First-principles data

TiReS3Se in P3m1 was studied in DFT-LDA, where its density of states within about 0.2 eV of the Fermi energy equals 0.835 states/eV per atom and its maximum local spin moment equals 0.000 Bohr magnetons. Ga in Cmcm, No. 63 (P = 12 GPa) was studied in r2SCAN meta-GGA, where its density of states within about 0.2 eV of the Fermi energy equals 0.299 states/eV per atom. Within HSE06 hybrid DFT, HfRh$_{4}$SiZn$_{2}$ in P4/mmm, No. 123 is found to have a density of states within about 0.2 eV of the Fermi energy of 0.157 states/eV per atom, a G$_{Hill}$ of 84.99 GPa, a VRH Young's modulus of 225.3 GPa, a c$_{11}$ of 324.9 GPa, a c$_{12}$ of 135.8 GPa and a c$_{13}$ of 184.7 GPa. Within PET-MAD-S 1.6 (machine-learned potential), LaLiNaTe$_{4}$Y in P2/m, No. 10 is found to have a formation energy per atom of -1.6 eV atom⁻¹.